* diamond-cubic germanium, cobalt on a lattice site, in its lowest form at each charge: DD-r2SCAN isotropic elastic dipole in charge state -2 with the Fermi level at the VBM (positive for lattice expansion) -0.6 eV
* B1 magnesium monoxide, substitutional cadmium impurity at the magnesium site, in its lowest form at each charge: DFT (r2SCAN) (remark: not checked against measurements) one third of the trace of the isotropic elastic dipole tensor, Tr(P)/3, in the 0 charge state (positive if the defect expands the lattice) 9.3 eV
* wolfram (W) [Im-3m, No. 229], germanium on a lattice site: DFT (r2SCAN) (remark: the same calculation in PBEsol missed its lab check) isotropic elastic dipole (positive for lattice expansion) -2.7 eV
* diamond (carbon), nickel on a lattice site, in its lowest form at each charge: hybrid DFT (HSE06) isotropic elastic dipole in charge state -1 with the Fermi level at the VBM (positive for lattice expansion) 26.0 eV
* gold (Au) [Fm-3m, No. 225], manganese on a lattice site: DFT (PBEsol) (remark: this method missed its lab check) isotropic elastic dipole (positive for lattice expansion) -2.5 eV
* 3C-carborundum, sodium interstitial defect, in the lowest form on its migration path: DFT (r2SCAN) (remark: not checked against measurements) isotropic elastic dipole in charge state +1 with the Fermi level at the VBM (positive for lattice expansion) 20.7 eV
* NiSi2 [Fm-3m], Sc on Ni's site: RPBE (remark: not checked against measurements) isotropic elastic dipole (positive for lattice expansion) 18.8 eV
* Mo [Im-3m], Au on Mo's site: RPBE (remark: the same calculation in PBEsol missed its lab check) isotropic elastic dipole (positive for lattice expansion) 3.1 eV
* diamond cubic elemental silicon, niobium on a lattice site, in its lowest form at each charge: hybrid DFT (HSE06) isotropic elastic dipole in charge state -1 with the Fermi level at the VBM (positive for lattice expansion) 6.1 eV
* face-centered cubic elemental rhodium, chromium on a lattice site: DFT (r2SCAN) (remark: the same calculation in PBEsol missed its lab check) isotropic elastic dipole (positive for lattice expansion) -1.2 eV
* ZB gallium monoarsenide, substitutional boron impurity at the arsenic site, in its lowest form at each charge: hybrid DFT (HSE06) isotropic elastic dipole in charge state -2 with the Fermi level at the VBM (positive for lattice expansion) -8.0 eV
* rock-salt titanium(III) nitride, helium interstitial defect, in the lowest form on its migration path: DFT (PBEsol) (remark: not checked against measurements) isotropic elastic dipole (positive for lattice expansion) 10.6 eV
* rock-salt titanium(IV) carbide, substitutional scandium impurity at the titanium site: DFT (r2SCAN) (remark: not checked against measurements) isotropic elastic dipole (positive for lattice expansion) 7.0 eV
* L12 scandium trialuminide, substitutional gallium impurity at the scandium site: DFT (r2SCAN) (remark: not checked against measurements) isotropic elastic dipole (positive for lattice expansion) 0.7 eV
* fcc iridium [Fm-3m, No. 225], vanadium on a lattice site: DFT (PBEsol) (remark: this method missed its lab check) isotropic elastic dipole (positive for lattice expansion) -3.6 eV
* fluorite-type cobalt disilicide [Fm-3m, No. 225], substitutional indium impurity at the silicon site: DFT (r2SCAN) (remark: not checked against measurements) isotropic elastic dipole (positive for lattice expansion) 13.1 eV